First-principles data

Crystal	Space group	System	Method	Remark	Result	measured
cubic Cr3IrN	Pm-3m	-	r²SCAN	-	mean on site force constant (Cr) 189 N/m; mean on site force constant (Ir) 141 N/m; mean on site force constant (N) 308 N/m	-
monoclinic Cu2ZrTe3	C2/m	free carriers (electrons)	r2SCAN + spin-orbit coupling	The undoped crystal's own electrons and holes change the coefficient by 10 μV/K or more up to 10²⁰ per cm³ at 300 K, up to 10²⁰ at 600 K and up to 10²⁰ at 900 K, and the second set's often at heavier doping and lower temperature too. Those values hang on the overlap, and on giving electrons and holes the same relaxation time. r2SCAN can close a real gap. HSE06 gives these bands a gap of 0.19 eV	Seebeck coefficient at 300 K (doping 1e+18 per cm³) -7 μV/K; Seebeck coefficient at 300 K (doping 1e+19 per cm³) -19 μV/K; Seebeck coefficient at 300 K (doping 1e+20 per cm³) -85 μV/K; Seebeck coefficient at 300 K (doping 1e+21 per cm³) -15 μV/K	-
Cu2MnSiS4	I-42m	-	r²SCAN	-	mean phonon frequency (Cu) 116 cm-1; mean phonon frequency (Mn) 154 cm-1; mean phonon frequency (Si) 378 cm-1; mean phonon frequency (S) 280 cm-1	-
rhombohedral BaMg2(AsO4)2	R-3	free carriers (electrons)	HSE06 + spin-orbit coupling	-	highest power factor over relaxation time (300 K) 2.7 ×10¹⁰ W/(m K² s); highest power factor over relaxation time (600 K) 7.5 ×10¹⁰ W/(m K² s); highest power factor over relaxation time (900 K) 13 ×10¹⁰ W/(m K² s)	-
orthorhombic Ti3SnO8	Immm	-	HSE06	-	electronic permittivity 5.42; refractive index 2.33; birefringence 0.223; reflectance below the gap 0.159; electronic polarisability 18.5 Å³ per formula unit	-
rhombohedral Cs3Lu2Cl9	R-3c	for T = 300 K	r2SCAN+rVV10	-	frequency below which heat is carried in 100 nm grains (50%) 25 cm-1; frequency below which heat is carried in 100 nm grains (90%) 84 cm-1	-
BaWO4	I41/amd	-	HSE06	-	electronic permittivity 2.82; refractive index 1.68; birefringence 0.097; reflectance below the gap 0.064; electronic polarisability 10.4 Å³ per formula unit	BaWO4 (tetragonal, I41/a): refractive index 1.84 (at 1064 nm)
tetragonal GeVO4	I4_1md	for T = 600 K	r2SCAN+U	-	frequency below which heat is carried in 100 nm grains (50%) 144 cm-1; frequency below which heat is carried in 100 nm grains (90%) 355 cm-1	-